Calculated properties

- the gas-phase dissociative electron attachment e⁻ + Hf(GeH3)(NMe2)3 → Hf(NMe2)3⁻ + GeH3: PBE0-D3(BJ)//ωB97X-D3(BJ) (remark: not checked against measurements) reaction threshold energy from thermochemistry at 0 K 3.01 eV
- gas-phase V(NCO)3⁺ production via e⁻ + V(NCO)4 → V(NCO)3⁺ + NCO + 2e⁻: PBE0-D3(BJ)//ωB97X-D3(BJ) (remark: not checked against measurements) reaction threshold energy from thermochemistry at 0 K 11.81 eV
- gas-phase dissociative ionization e⁻ + SbCl2(NHtBu) → SbCl2⁺ + NHtBu + 2 e⁻: ωB97M-V//ωB97X-D3(BJ) (remark: not checked against measurements) reaction threshold energy from thermochemistry at 0 K 11.03 eV
- gas-phase dissociative electron attachment e⁻ + ScH(iPr)2 → Sc(iPr)2⁻ (rearranged) + H: CCSD(T)//ωB97X-D3(BJ) (remark: not checked against measurements; spin-contaminated) reaction threshold energy from thermochemistry at 0 K 2.39 eV
- gas-phase dissociative ionization e⁻ + Sb(SMe)3 → Sb(SMe)2⁺ + SMe + 2 e⁻: ωB97M-V//ωB97X-D3(BJ) (remark: not checked against measurements) reaction threshold energy from thermochemistry at 0 K 9.26 eV
- the gas-phase dissociative ionization e⁻ + SbCl3(thf) → SbCl2(thf)⁺ + Cl + 2 e⁻, thf: tetrahydrofuran: ωB97M-V//ωB97X-D3(BJ) (remark: not checked against measurements) reaction threshold energy from thermochemistry at 0 K 9.82 eV
- dissociative ionization of gas-phase Mn(OH)(acac) with the charge on the Mn(OH) fragment, e⁻ + Mn(OH)(acac) → Mn(OH)⁺ + acac + 2 e⁻, acac: acetylacetonato: r2SCAN-D4//ωB97X-D3(BJ) (remark: not checked against measurements) reaction threshold energy from thermochemistry at 0 K 11.88 eV
- gas-phase dissociative electron attachment e⁻ + Pt(MeCp)Me2(NH2) → Pt(MeCp)Me(NH2) + CH3⁻: PBE0-D3(BJ)//ωB97X-D3(BJ) (remark: not checked against measurements) reaction threshold energy from thermochemistry at 0 K 1.90 eV
- gas-phase reaction e + Fe(C6H6)(C4H6) → C6H6⁺ + Fe(C4H6) + 2e, ligand: butadiene: PBE0-D3(BJ)//ωB97X-D3(BJ) (remark: not checked against measurements; the double hybrid and the other functionals disagree) reaction threshold energy from thermochemistry at 0 K 10.47 eV
- gas-phase dissociative electron attachment e⁻ + Hf(iPr)(NMe2)3 → Hf(NMe2)3⁻ + iPr: B2GP-PLYP-D3(BJ)//ωB97X-D3(BJ) (remark: not checked against measurements) reaction threshold energy from thermochemistry at 0 K 2.87 eV
- gas-phase ion-pair formation e⁻ + SbH2(NMe2) → SbH2⁻ + NMe2⁺ (rearranged) + e⁻: CCSD(T)//ωB97X-D3(BJ) (remark: not checked against measurements) reaction threshold energy from thermochemistry at 0 K 6.48 eV
- gas-phase dissociative electron attachment e⁻ + WCl5(OtBu) → WCl5 + OtBu⁻: PBE0-D3(BJ)//ωB97X-D3(BJ) (remark: not checked against measurements) reaction threshold energy from thermochemistry at 0 K 1.27 eV
- gas-phase dissociative electron attachment e⁻ + Ti(NMe2)(OH)3 → Ti(NMe2)(OH)2⁻ + OH: CCSD(T)//ωB97X-D3(BJ) (remark: not checked against measurements; a ground state's spin is unsure) reaction threshold energy from thermochemistry at 0 K 4.50 eV
- the gas-phase ion-pair formation e⁻ + Ti(C5Me5)H3 → Ti(C5Me5)H2⁺ + H⁻ + e⁻: r2SCAN-D4//ωB97X-D3(BJ) (remark: not checked against measurements) reaction threshold energy from thermochemistry at 0 K 8.13 eV
- gas-phase ion-pair formation e⁻ + Hf(NMe2)3(OSiH3) → Hf(NMe2)2(OSiH3)⁺ + NMe2⁻ + e⁻: PBE0-D3(BJ)//ωB97X-D3(BJ) (remark: not checked against measurements) reaction threshold energy from thermochemistry at 0 K 9.20 eV
- gas-phase ion-pair formation e⁻ + GaCl2(hfac) → GaCl2⁺ + hfac⁻ + e⁻, hfac: hexafluoroacetylacetonato: B2GP-PLYP-D3(BJ)//ωB97X-D3(BJ) (remark: not checked against measurements) reaction threshold energy from thermochemistry at 0 K 8.59 eV
- gas-phase dissociative electron attachment e⁻ + SiCl4(NHMe2) → SiCl3(NHMe2) + Cl⁻: CCSD(T)//ωB97X-D3(BJ) (remark: not checked against measurements) reaction threshold energy from thermochemistry at 0 K 0.73 eV
- gas-phase ion-pair formation e⁻ + Co(CO)2(NO)(thf) → Co(CO)(NO)(thf)⁻ (as loosely held pieces) + CO⁺ + e⁻, thf: tetrahydrofuran: PBE0-D3(BJ)//ωB97X-D3(BJ) (remark: not checked against measurements) reaction threshold energy from thermochemistry at 0 K 14.32 eV
- electron-impact ion-pair formation from gas-phase MnI(CO)3 producing MnI(CO)2⁻ and CO⁺: CCSD(T)//ωB97X-D3(BJ) (remark: not checked against measurements; some of this molecule's thresholds have a large triples correction; a ground state's spin is unsure) reaction threshold energy from thermochemistry at 0 K 13.36 eV
- gas-phase dissociative ionization e⁻ + GeMe3(NCO) → GeMe2(NCO)⁺ + CH3 + 2 e⁻: CCSD(T)//ωB97X-D3(BJ) (remark: not checked against measurements) reaction threshold energy from thermochemistry at 0 K 10.32 eV
- gas-phase dissociative electron attachment e⁻ + SnCl3(SMe) → SnCl3⁻ + SMe: CCSD(T)//ωB97X-D3(BJ) (remark: not checked against measurements) reaction threshold energy from thermochemistry at 0 K -1.32 eV
- gas-phase dissociative ionization e⁻ + Fe(CO)4(NMe3) → Fe(CO)3(NMe3) + CO⁺ + 2 e⁻: ωB97M-V//ωB97X-D3(BJ) (remark: not checked against measurements; the double hybrid and the other functionals disagree) reaction threshold energy from thermochemistry at 0 K 15.17 eV
- the gas-phase dissociative ionization e⁻ + Hf(GeH3)Cl3 → HfCl3 + GeH3⁺ + 2 e⁻: CCSD(T)//ωB97X-D3(BJ) (remark: not checked against measurements) reaction threshold energy from thermochemistry at 0 K 10.63 eV
- gas-phase dissociative ionization e⁻ + CrCp(CO)2(NO) → Cr(CO)2(NO)⁺ + Cp + 2 e⁻: PBE0-D3(BJ)//ωB97X-D3(BJ) (remark: not checked against measurements; the double hybrid and the other functionals disagree; a ground state's spin is unsure) reaction threshold energy from thermochemistry at 0 K 11.35 eV
- process e⁻ + WF5(NiPr2) → WF5⁻ + NiPr2 (DEA, gas phase): PBE0-D3(BJ)//ωB97X-D3(BJ) (remark: not checked against measurements) reaction threshold energy from thermochemistry at 0 K 0.72 eV
- gas-phase dissociative ionization e⁻ + AlMe3(py) → AlMe3 + pyridine⁺ + 2 e⁻, py: pyridine: CCSD(T)//ωB97X-D3(BJ) (remark: not checked against measurements) reaction threshold energy from thermochemistry at 0 K 10.33 eV
- gas-phase dissociative ionization e⁻ + Sb(NEtMe)2(OH) → Sb(NEtMe)2⁺ + OH + 2 e⁻: r2SCAN-D4//ωB97X-D3(BJ) (remark: not checked against measurements) reaction threshold energy from thermochemistry at 0 K 9.38 eV
- gas-phase dissociative ionization e⁻ + W(C2Me2)(CO)5 → W(C2Me2)(CO)4⁺ + CO + 2 e⁻, C2Me2: 2-butyne: r2SCAN-D4//ωB97X-D3(BJ) (remark: not checked against measurements) reaction threshold energy from thermochemistry at 0 K 8.46 eV
- gas-phase dissociative electron attachment e⁻ + Sn(Me-amd)2 → Sn(Me-amd)⁻ (rearranged) + Me-amd, Me-amd: N,N'-dimethylacetamidinato: ωB97M-V//ωB97X-D3(BJ) (remark: not checked against measurements; a ground state's spin is unsure) reaction threshold energy from thermochemistry at 0 K 3.06 eV
- gas-phase ion-pair formation e⁻ + InCl2(iPr-amd) → InCl2⁻ + iPr-amd⁺ (rearranged) + e⁻, iPr-amd: N,N'-diisopropylacetamidinato: r2SCAN-D4//ωB97X-D3(BJ) (remark: not checked against measurements) reaction threshold energy from thermochemistry at 0 K 5.91 eV
- the gas-phase dissociative electron attachment e⁻ + Fe(acac)3 → Fe(acac)2 + acac⁻, acac: acetylacetonato: B2GP-PLYP-D3(BJ)//ωB97X-D3(BJ) (remark: not checked against measurements) reaction threshold energy from thermochemistry at 0 K -0.58 eV
- gas-phase ion-pair formation e⁻ + Mg(NH2)(NHtBu) → Mg(NH2)⁻ + NHtBu⁺ (rearranged) + e⁻: B2GP-PLYP-D3(BJ)//ωB97X-D3(BJ) (remark: not checked against measurements) reaction threshold energy from thermochemistry at 0 K 7.28 eV